DFT results

crystal, space group, case, functional, remark, result
RhIn2, Fm-3m, "(111) surface, 7.2 Å film", DFT (LDA), -, density of electronic states g(E) within roughly 0.2 eV on either side of the Fermi level 0.626 states/eV per atom
Ir5Rh4, Immm, -, DFT (LDA), -, density of electronic states g(E) within roughly 0.2 eV on either side of the Fermi level 1.062 states/eV per atom
Ca2Ag3In2, C2/m, -, rMS-RPBEl, -, density of electronic states g(E) within roughly 0.2 eV on either side of the Fermi level 0.494 states/eV per atom
MoCo8, I4/mmm, -, DFT-r2SCAN, -, density of electronic states g(E) within roughly 0.2 eV on either side of the Fermi level 1.004 states/eV per atom; electron spin polarization in an energy window around E_F -15.31 %; largest single-site spin moment (m_max) 1.810 Bohr magnetons
BaGa2Ge2, P-3m1, "(10-11) surface, 13.4 Å film", DFT (LDA), -, density of electronic states g(E) within roughly 0.2 eV on either side of the Fermi level 0.132 states/eV per atom
BaAg, Pnma, -, SOGGA, -, density of electronic states g(E) within roughly 0.2 eV on either side of the Fermi level 0.700 states/eV per atom
Ni6GaAl5(010) surface, Cmmm, 6.1-Å-thick slab, DFT-HSE06, doubtful, density of electronic states g(E) within roughly 0.2 eV on either side of the Fermi level 0.327 states/eV per atom
Sr2PdAg(110) surface, Fm-3m, 7.9-Å-thick slab, DFT-PBEsol, -, density of electronic states g(E) within roughly 0.2 eV on either side of the Fermi level 0.481 states/eV per atom
Ti3Al7(110) surface, C2/m, 7.5-Å-thick slab, r²SCAN+rVV10, -, density of electronic states g(E) within roughly 0.2 eV on either side of the Fermi level 0.466 states/eV per atom
Zr2Ge, I4/mmm, -, DFT-PBEsol, -, density of electronic states g(E) within roughly 0.2 eV on either side of the Fermi level 0.553 states/eV per atom; VRH shear modulus G 64.46 GPa; Young's modulus (Voigt–Reuss–Hill average) 165.7 GPa; elastic modulus C11 176.8 GPa; elastic modulus C12 132.2 GPa; elastic modulus C13 66.75 GPa
Pd2Au3Sn2, C2/m, "(100) surface, 9.2 Å film", WC, doubtful, density of electronic states g(E) within roughly 0.2 eV on either side of the Fermi level 0.285 states/eV per atom
PdAuAl4, -, "slab cut parallel to the (101) plane, slab thickness ca. 14 Å, Miller indices {111} in the underlying cubic lattice, In substitution at the outermost Al positions", DFT-HSE06, -, density of electronic states g(E) within roughly 0.2 eV on either side of the Fermi level 0.316 states/eV per atom
Ta3MoGa2C2, P3m1, -, HISS+SOC, -, density of electronic states g(E) within roughly 0.2 eV on either side of the Fermi level 0.312 states/eV per atom
Heusler MnRh2Al, -, -, DFT-HSE06, -, density of electronic states g(E) within roughly 0.2 eV on either side of the Fermi level 0.282 states/eV per atom; electron spin polarization in an energy window around E_F 10.76 %; largest single-site spin moment (m_max) 4.183 Bohr magnetons
NbRu5Al4(101) surface, P4/mmm, 8.9-Å-thick slab, SG4, -, density of electronic states g(E) within roughly 0.2 eV on either side of the Fermi level 0.654 states/eV per atom
Y7Pd2S2, -, "slab cut parallel to the (010) plane, thickness ≈ 15 Å, indices referred to the ordered cell", SG4, -, density of electronic states g(E) within roughly 0.2 eV on either side of the Fermi level 1.087 states/eV per atom
AuZn5(010) surface, P2_1/m, 12.0-Å-thick slab, DFT-HSE06, doubtful, density of electronic states g(E) within roughly 0.2 eV on either side of the Fermi level 0.224 states/eV per atom
HfAs(001) surface, Cmcm, 10.9-Å-thick slab, BEEF-vdW, -, density of electronic states g(E) within roughly 0.2 eV on either side of the Fermi level 0.555 states/eV per atom
Sc2VC2(010) surface, C2/c, 4.8-Å-thick slab, DFT-PBEsol, -, density of electronic states g(E) within roughly 0.2 eV on either side of the Fermi level 0.919 states/eV per atom
CrRh2Co(100) surface, I4/mmm, 3.7-Å-thick slab, DFT-r2SCAN, -, density of electronic states g(E) within roughly 0.2 eV on either side of the Fermi level 1.427 states/eV per atom; electron spin polarization in an energy window around E_F 0.74 %; largest single-site spin moment (m_max) 3.552 Bohr magnetons
Nb2CN(110) surface, Cmc2_1, 8.2-Å-thick slab, DFT-PBEsol, -, density of electronic states g(E) within roughly 0.2 eV on either side of the Fermi level 0.634 states/eV per atom
Nb8Pd, Fmmm, -, r²SCAN+SOC, -, density of electronic states g(E) within roughly 0.2 eV on either side of the Fermi level 0.921 states/eV per atom
NbV2Ga2, -, "slab cut parallel to the (001) plane, thickness ≈ 10 Å, indexed as {110} in the underlying tetragonal cell, Ti substituted for the outermost V", DFT-PBEsol, -, density of electronic states g(E) within roughly 0.2 eV on either side of the Fermi level 1.042 states/eV per atom; electron spin polarization in an energy window around E_F 1.73 %; largest single-site spin moment (m_max) 0.149 Bohr magnetons
BaSrPtGe(11-20) surface, R3m, 6.6-Å-thick slab, r²SCAN+SOC, -, density of electronic states g(E) within roughly 0.2 eV on either side of the Fermi level 0.876 states/eV per atom